crystal, space group, system, theory, remark, result
amorphous InGaZnO4 with a low mass density of 5.53 g cm⁻³, -, "Ga atom (bonded to 4 O at 1.83 Å), defect-free, melt-quenched sample 8", LAK on r2SCAN geometries, such values missed their lab check; a learned potential made the glass, quadrupole coupling C_Q of ⁷¹Ga -12.0 MHz
Ti2CN, I41/amd, "interstitial Co, an ordered alloy", DFT-r2SCAN, -, Bader charge of Co 0.21 e; magnetic moment of Co 0.0 μB; relaxation volume 15.8 Å³; shortest Co-C distance 1.91 Å; shortest Co-N distance 1.93 Å; shortest Co-Ti distance 2.15 Å
cubic carborundum, F-43m, "PKA on the C sublattice, primary knock-on atom with 4 bonds to Si, initial kinetic energy 20.6 eV, directed along [0.17 -1 0.01], 48° from head-on with a bonded neighbor, aimed 0.7 Å wide of the C atom 4.3 Å ahead, one 184-atom simulation at 0 K", r2SCAN molecular dynamics, -, distance of the struck atom from its site (at 2.51 fs) 0.45 Å; distance of the struck atom from its site (at 3.17 fs) 0.56 Å; distance of the struck atom from its site (at 5.3 fs) 0.89 Å; distance of the struck atom from its site (at 7.76 fs) 1.21 Å; distance of the struck atom from its site (at 10.54 fs) 1.54 Å; distance of the struck atom from its site (at 16.77 fs) 2.19 Å
interstitial Ge in amorphous Al2O3, -, "defect charge +2, ensemble average over cells", DD-PBE0 on r2SCAN geometries, not checked against measurements; a learned potential made the glass; a lower path may be missing; a saddle is unconfirmed, barrier to migrate 10 Å from its lowest site 3.56 eV
otherwise H-passivated Si(001)-2×1 surface, -, "reaction GeH3CH3(g) → GeH2CH3* + H* (dissociative adsorption) at the two atoms of one dimer (bare Si and bare Si), surface cell area 2.36 nm²", HSE06-D3(BJ)//r2SCAN+rVV10, not checked against measurements, adsorption energy before reaction (negative if bound) -0.63 eV; reaction energy (from the separated reactants to the product) -2.67 eV
beta-trisilicon tetranitride, -, "germanium incorporated on the silicon sublattice, charge -1, spin 1/2, about Cs symmetry, nucleus: Si with 4 N at 1.65 to 1.74 Å, 3.03 Å from the atom with the most spin, mean of 2 alike", DD-PBE0 on HSE06 geometries, this charge is never the stable one, net spin on the atom (in its Voronoi cell) 0.031 electrons
amorphous InZnO_x (In/Zn = 1/3), -, "O atom (bonded to 3 In and 1 Zn; 3.05 Å from the defect) at an O vacancy holding two H (charge +2; as one H on metal and a hydroxyl; the missing O was bonded to 1 In and 3 Zn; nearest metals Zn at 2.0 Å, Zn at 2.3 Å, Zn at 2.4 Å, In at 2.4 Å and Zn at 3.2 Å)", DFT-r2SCAN, "not checked against measurements; a learned potential made the glass; without the cell's charged background, about 0.2 eV higher per unit of positive charge; with the core hole its sign may differ", initial-state O 1s binding-energy shift (relative to its element's mean in the defect-free film) 0.15 eV; initial-state O 1s binding-energy shift (relative to the same atom without the defect) 0.13 eV
"shorted BaTiO3-based FeCAP (P4mm phase, (001) orientation) with Pt(001) electrodes", -, "thickness 17 cation planes, terminated by BaO, in-plane biaxial strain -2%, face-centered cubic platinum strained to match the ferroelectric, abrupt junctions, single-domain state", r2SCAN+rVV10, not checked against measurements, out-of-plane electric field in the film (negative if it opposes the polarization) 1.4 MV/cm